formula & case & method & remark & result \\
\hline
O_i in amorphous InGaZnO4 & at a site where it rests at charge 0 as a peroxide ion, with O bonded to Ga at 2.00 Å, Zn at 2.28 Å, and O bonded to Ga at 1.93 Å, Zn at 2.14 Å, In at 2.43 Å & HISS & a learned potential made the glass; not checked against measurements, and a related check on crystals missed; one site in one model & (0/−2) charge transition level below the CBM 1.34 eV \\
O_i defect in amorphous In-Zn oxide, cation ratio In:Zn = 1:1 & at a site where it rests at charge 0 as a peroxide ion, with O bonded to Zn at 1.99 Å, In at 2.13 Å, Zn at 2.46 Å, and O bonded to Zn at 1.94 Å, In at 2.42 Å & r²SCAN & a learned potential made the glass; not checked against measurements, and a related check on crystals missed; a single hole may be bound too weakly; one site in one model; a lower form of another sort isn't counted & (0/−1) charge transition level below the CBM 0.42 eV; (0/−1) charge transition level above the VBM 0.37 eV \\